Simulation summary

When CH3C(C)CHC(C)CH2(ads) → CH3C(C)CH(ads) + CH2CC(ads) on Ru(10-15) is calculated with RPBE//rev-vdW-DF2, the activation barrier from the adsorbed reactant is 1.06 eV.
We ran rev-vdW-DF2 on the reaction Al(CH3)2Cl* → Al(CH3)2* + Cl* on Mo(110) (remark: this method missed its lab check; it probably has a faster way to split) and found that its activation barrier from the adsorbed reactant is 0.01 eV and its energy of the transition state relative to the gas-phase reactant is -2.00 eV.
When the reaction Rh(cyclo[CH2CHCHCHCHCH])* → Rh* + cyclo[CH2CHCHCHCHCH]* on Rh(211) is calculated with r2SCAN+rVV10//rev-vdW-DF2 (remark: the same calculation in rev-vdW-DF2 missed its lab check; the slab's lower magnetic state isn't used), the activation barrier from the adsorbed reactant is 0.65 eV.